DFT results

TASK run on interstitial H near the interface of SiO₂ on the polar faces of 4H-SiC, 4.1 Å into the amorphous SiO2 from interface 2, the C face, (000-1), of 4H-SiC against SiO2, bonded to 1 O at charge +1, bonded to 1 Si at charge -1 (remark: one site in one model; a metastable level in HSE06; the same calculation in HSE06 missed its lab check) finished: transition level above valence band of 4H-SiC (+1/0) = 2.54 eV, transition level above valence band of 4H-SiC (0/-1) = 1.87 eV
DFT-LDA run on rutile-structured TiO₂ with 1 magnesium substituted for titanium and 2 interstitially incorporated hydrogen per 16 formula units, lowest arrangement found, stress-free, space group P-1, the ideal rutile cell's axes a ≤ b (remark: the same calculation in r2SCAN+rVV10 missed its lab check; the rutile cell can't hold a distortion that may lower it; functionals disagree on whether it's polar; undoped rutile TiO2 comes out much too soft) finished: soft-mode frequency along a = 149 cm-1, soft-mode frequency along b = 77 cm-1, soft-mode frequency along c = 73 cm-1, soft-mode share of the ionic permittivity along a = 0.17, soft-mode share of the ionic permittivity along b = 0.11, soft-mode share of the ionic permittivity along c = 0.21
rev-vdW-DF2 run on SiF₂CH₃_ads → SiFCH₃_ads + F_ads on silicon-terminated Mo₃Si(110) (remark: this method missed its lab check) finished: activation barrier from the adsorbed reactant = 0.32 eV
DFT (r2SCAN) run on sapphire (Al₂O₃), iron atom occupying an aluminum lattice site (Fe_Al), net spin 2 μB at charge +1 and 3 μB at charge 0, in a metastable form at charge 0 (remark: a lower electronic state was found; such barriers missed their lab check, and real ones can be far lower) finished: classical capture barrier from the configuration-coordinate curves (hole capture at charge 0) = 0.17 eV, Marcus capture barrier (hole capture at charge 0) = 0.12 eV
ωB97X-D3(BJ) run on transition state of the gas-phase reaction HfCpCl3 + cyclo[NHSiH2NHSiH2] → Hf(NHSiH2NHSiH2Cl)CpCl2, singlet path; second reactant: a molecular model of a silazane ring of two Si; surface modeled: silicon nitride finished: Si-Cl distance (forming bond) = 2.18 Å, Si-Cl Mayer bond order (forming bond) = 0.81
DFT (PBEsol) run on 5-atom silver cluster supported on the bare (10-10) surface of wurtzite ZnO, unreacted with the surface (remark: the same calculation in r2SCAN+rVV10 missed its lab check; the heaped form may be barely stable, or a saddle) finished: energy of the heaped or upright form less the flat-lying form = 0.49 eV
DFT (r2SCAN) run on wz-GaN with a cation-site B concentration of 16.7%, (0001) film at +3% biaxial strain, one quasi-random Ga40B8N48 cell, single domain (remark: not checked against measurements) finished: piezoelectric constant e33 = 1.03 C/m², piezoelectric constant e31 = -0.01 C/m², piezoelectric constant e15 = 0.02 C/m², piezoelectric constant e31,f of a clamped film = -0.25 C/m²
optB88-vdW//rev-vdW-DF2 run on CH₃OH_ads on molybdenum (321) (remark: the same calculation in rev-vdW-DF2 missed its lab check on binding energies) finished: harmonic free energy of adsorption at 10 Pa (200 °C) = 0.14 eV, harmonic free energy of adsorption at 10 Pa (300 °C) = 0.38 eV, harmonic free energy of adsorption at 10 Pa (400 °C) = 0.62 eV
LAK run on TaNiB (space group Cmcm), r2SCAN structure, axes c < a < b finished: ballistic conductance per area (across the (111) plane) = 0.515 ×10¹⁵ S/m²
DFT (r2SCAN) run on amorphous Ga-Zn oxide (Ga:Zn = 1:1), O atom (bonded to 2 Ga and 1 Zn; 3.69 Å from the defect) at interstitial H (charge +1; as a hydroxyl; nearest metals Ga at 2.3 Å, Zn at 2.3 Å, Ga at 2.4 Å, Ga at 2.6 Å and Zn at 2.8 Å) (remark: such values missed their lab check; a learned potential made the glass) finished: quadrupole coupling C_Q of ¹⁷O = 5.24 MHz, field-gradient asymmetry η = 0.40
harmonic transition-state theory on optB88-vdW//rev-vdW-DF2 run on SiHOH* → OH* + SiH* on Si-terminated tetragonal WSi₂(112) (remark: the same calculation in rev-vdW-DF2 missed its lab check on barriers; a lower minimum than the products' lies just after the saddle) finished: log10 of the backward rate constant in s⁻¹ (300 °C, per site at unit coverages) = 6.4
r²SCAN+rVV10 run on parallel bilayer WSe₂ on the sliding pathway with initial state AbA BcB and final state AbA CaC, at +4% biaxial strain, sites lettered from the bottom, anions in capitals (remark: not checked against measurements) finished: energy of a shear domain wall (Frenkel-Kontorova model) = 0.848 eV/nm, energy of a tensile domain wall (Frenkel-Kontorova model) = 1.348 eV/nm, width of a tensile domain wall (Frenkel-Kontorova model) = 6.04 nm
rev-vdW-DF2 run on H₂O on Cl-precovered Rh(111) (6.0 Cl/nm²), 1.01 nm² cell finished: shortest bond from adsorbate O to surface Rh = 2.23 Å, O-H bond length within the adsorbate = 0.98 Å
transition-state theory on optB88-vdW//r²SCAN+rVV10 run on amorphous Ta₂O₅ with 4.7×10¹⁴ OH/cm², reaction O-[C3H9Si]* + Ru(EtCp)2 → O-Ru(EtCp)* + [C3H9Si]EtCp (Ru(EtCp)2 = bis(ethylcyclopentadienyl)ruthenium) at a full inhibitor layer of (dimethylamino)trimethylsilane (bound by SiMe3(NMe2) + H* → SiC3H9* + C2H7N; 3.9 per nm²), 1.27 nm² cell, gas at 10 Pa (remark: not checked against measurements; from a constrained structure, not a true saddle; one patch of a glass that a learned potential made; the slab has a lower form; with estimated vibrations) finished: log10 of the reaction probability per collision (250 °C) = -60.6
harmonic transition-state theory on rev-vdW-DF2 run on reaction Ir(EtCp)(cod)* → Ir(cyclo[CCH2CH2CHCHCH2CH2CH])(EtCp)* + H* on Ir(111) precovered with 7.4 O per nm², 1.61 nm² cell, cod: 1,5-cyclooctadiene (remark: this method missed its lab check on clean surfaces' barriers; any barrier to entering the layer is left out; may be too fast, as any rise to the separated fragments isn't counted) finished: log10 of the reaction probability per collision from the gas (300 °C, if the layer doesn't block it) = -2.3
r²SCAN on r²SCAN+rVV10 geometries run on slab model of the orthorhombic Pca21 HfO₂ (001) surface (free-standing, 6 cation layers), polar axis c, 1×2 cell, with 2 × (OH⁻ added on the positive face and H⁺ added on the negative face), doped with 2 Sc for Hf and 1 O vacancy per 52 Å² cell, dopants in the outermost cation layer at the polarization's negative face (remark: the same calculation in r2SCAN+rVV10 missed its lab check) finished: segregation energy from the film's middle (negative if favorable) = -0.320 eV per Sc
transition-state theory on ωB97M-V//r²SCAN+rVV10 run on otherwise H-terminated Si(001)-(2×1), reaction SiH3Cl(g) → SiH3* + Cl* (dissociative adsorption; SiH3 goes to the Ge atom and Cl to the Si atom) at the two atoms of one dimer (bare Si and bare Ge), 2.36 nm² cell (remark: r2SCAN+rVV10 missed its lab check on barriers) finished: log10 of the rate constant of crossing the barrier in s⁻¹ (from the adsorbed state, 800 °C) = 10.4, log10 of the rate constant of crossing the barrier in s⁻¹ (from the adsorbed state, 1000 °C) = 10.6
CCSD(T)//ωB97X-D3(BJ) run on gas-phase ligand-exchange reaction AlH(CH₃)₂ + BH₃ → AlH₂(CH₃) + BH₂CH₃ (remark: not checked against measurements) finished: reaction enthalpy at 298 K = -8.8 kJ/mol
LAK on r²SCAN geometries run on amorphous In-Zn-O with In:Zn = 1:1, O atom (bonded to 3 In and 1 Zn; 3.98 Å from the defect) at an O vacancy holding two H (charge +2; as one H on metal and a hydroxyl; the missing O was bonded to 3 In and 1 Zn; nearest metals Zn at 1.9 Å, In at 2.2 Å, In at 2.2 Å, In at 2.7 Å and Zn at 3.3 Å) (remark: such values missed their lab check; a learned potential made the glass; the structure isn't a minimum in HSE06) finished: quadrupole coupling C_Q of ¹⁷O = -2.26 MHz
LAK ΔSCF on r²SCAN geometries run on Ru(0001)/amorphous SiO₂/Ru(0001) with an excess of 1.1 O atoms nm⁻², O atom (bonded to 2 Si at 1.64 to 1.65 Å with an angle of 129°; 3.2 Å into the amorphous SiO2 from the electrode's outer plane) in a stack (remark: atoms' shifts narrowly missed their lab check; one small model of the interface; the shift's zero is unsure by a few tenths of an eV) finished: core-level O 1s binding-energy shift (relative to the mean line 3 to 5.5 Å from the metal in the amorphous SiO2) = -0.64 eV
B2GP-PLYP-D3(BJ)//ωB97X-D3(BJ) run on electron-induced loss of a singly charged hydrogen cation from gas-phase Ta(O)H leaving neutral TaO and 2 free electrons (remark: not checked against measurements; a ground state's spin is unsure) finished: thermochemical threshold energy at 0 K = 15.97 eV
DFT (r2SCAN) run on low-density non-crystalline InGaZnO₄ (mass density 5.53 g/cm³), Ga atom (bonded to 4 O; 2.84 Å from the defect) at interstitial H (charge +1; as a hydroxyl; nearest metals In at 2.6 Å, In at 2.6 Å, In at 2.7 Å, Ga at 2.8 Å and Ga at 2.8 Å) (remark: not checked against measurements; a learned potential made the glass; includes a lasting rearrangement of the glass; without the cell's charged background, about 0.2 eV higher per unit of positive charge; with the core hole its sign may differ) finished: initial-state Ga 1s binding-energy shift (relative to its element's mean in the defect-free film) = 0.39 eV, initial-state Ga 1s binding-energy shift (relative to the same atom without the defect) = -0.14 eV
rev-vdW-DF2//r²SCAN+rVV10 run on bare (001) face of GaAs with the β-type centered (4×4) reconstruction, reaction Si2H6(g) → SiH3* + SiH3* (dissociative adsorption) at the two atoms of one dimer (bare As and bare As), the dimer is the middle one of its block, 1.28 nm² cell (remark: not checked against measurements; other bonds change too) finished: reaction energy (from the separated reactants to the product) = 0.55 eV
DFT-LDA run on TiO₂ in the rutile structure with Ti partially replaced by In and W (2 and 1, respectively, in 8 formula units), lowest arrangement found, stress-free, space group Imm2, the ideal rutile cell's axes a ≤ b (remark: not checked against measurements; undoped rutile TiO2 comes out much too soft; includes local shifts around the defects) finished: mean polar displacement of Ti along a = 0.038 Å, mean polar displacement of Ti along b = 0.038 Å, mean polar displacement of Ti along c = 0.000 Å
rev-vdW-DF2//r²SCAN+rVV10 run on α-cristobalite SiO2(101) with 4.9 F per nm², ligand transfer F* + AlCl3 → Cl* + AlFCl2, which hands Cl to a top Si atom (originally bonded to 3 O and 1 F), 1.63 nm² cell (remark: not checked against measurements) finished: adsorption energy before reaction (negative if bound) = -0.55 eV, reaction energy (from the separated reactants to the separated products) = 0.24 eV, reaction energy (from the separated reactants to the adsorbed products, before desorption) = -0.39 eV, desorption energy of the gaseous product = 0.62 eV
ωB97M-V//ωB97X-D3(BJ) run on gaseous Mo(NtBu)2(OH), name: bis(tert-butylimido)(hydroxo)molybdenum (remark: not checked against measurements) finished: vertical ionization energy = 7.55 eV, adiabatic ionization energy = 7.10 eV, vertical electron affinity = 1.22 eV, adiabatic electron affinity = 1.43 eV, anion vertical detachment energy = 1.46 eV
r²SCAN + transition-state theory with r²SCAN vibrations run on LuSi (space group Cmcm), 0.2 at.% excess Lu (remark: this method missed its lab check on diffusion in compounds; a lower path may exist) finished: Arrhenius activation energy at 300 °C of the net-transport (not tracer) diffusivity of Lu (along c) = 2.33 eV, log10 of the net-transport (not tracer) diffusivity of Lu in cm²/s at 100 °C (along c) = -35.5, log10 of the net-transport (not tracer) diffusivity of Lu in cm²/s at 300 °C (along c) = -24.4, log10 of the net-transport (not tracer) diffusivity of Lu in cm²/s at 400 °C (along c) = -21.4, prefactor of the net-transport (not tracer) diffusivity of Lu (along c) = 0.0001 cm²/s, activation volume of the net-transport (not tracer) diffusivity of Lu (along c) = 0.35 atomic volumes
r²SCAN ΔSCF on r²SCAN+rVV10 geometries run on clean (-111) face of ZrO₂ in the monoclinic phase, N atom (in C6H18N3Zr; bonded to 2 C and Zr, and to Zr of the surface; N-C 1.46 to 1.47 Å, N-Zr 2.22 Å, N-surface Zr 2.37 Å) of reacted Zr(NMe2)4 (split into C6H18N3Zr (on O and Zr) and C2H6N (on Zr)), coverage 0.75 per nm² (remark: not checked against measurements; other products may be lower) finished: core-level N 1s binding-energy shift (relative to N bonded to 2 C and Zr in gaseous Zr(NMe2)4) = -0.02 eV, initial-state part of the N 1s shift (relative to N bonded to 2 C and Zr in gaseous Zr(NMe2)4) = 1.04 eV, final-state (screening) part of the N 1s shift (relative to N bonded to 2 C and Zr in gaseous Zr(NMe2)4) = -1.06 eV
PBE0-D3(BJ)//ωB97X-D3(BJ) run on gas-phase dissociative ionization e⁻ + MoCl4(NCMe)2 → MoCl3(NCMe)2 + Cl⁺ + 2 e⁻, NCMe: acetonitrile (remark: not checked against measurements) finished: thermochemical threshold energy at 0 K = 15.87 eV
ωB97M-V without VV10//ωB97X-D3(BJ) run on gaseous Ru(CO)3(CNMe), name: tricarbonyl(methyl isocyanide)ruthenium (remark: not checked against measurements) finished: mean static electronic polarizability = 18.8 Å³
hybrid DFT (HSE06) run on interstitial H near the interface of amorphous Al2O3 on β-Ga2O3(-201), 0.0 Å into the β-Ga2O3 from interface 2, bonded to 1 O at charge +1, bonded to 1 Ga at charge -1 (remark: one site in one model; one charge is only metastable; the H stays a proton, with its electrons on the stack's own atoms; this method missed its lab check; includes rebonding) finished: vertical level above valence band of β-Ga2O3 (charge 0 to +1) = 2.96 eV, relaxation energy after the vertical transition (charge 0 to +1) = 2.17 eV, mass-weighted displacement ΔQ between the charge states (+1/0) = 5.8 amu^½ Å
r²SCAN+rVV10 run on methylated silica glass (SiCOH) with three Si atoms per methyl group (simulation cell Si₃₀C₁₀O₅₅H₃₀), reaction Si-O + NH3 → Si-NH2 + H-O of one molecule with one Si-O bond, at one 1.61 Å bond picked as typical, with the attacked Si bonded to 4 O, and the leaving O to 2 Si at an angle of 132° to the bond (remark: the glass is a bond-switching model) finished: zero-point correction to the energy of the molecule beside the bond before it reacts (relative to the free gas and the empty glass) = 0.06 eV, zero-point correction to the transition-state energy (relative to the free gas and the empty glass) = -0.01 eV, zero-point correction to the reaction energy (from the free gas and the empty glass) = 0.08 eV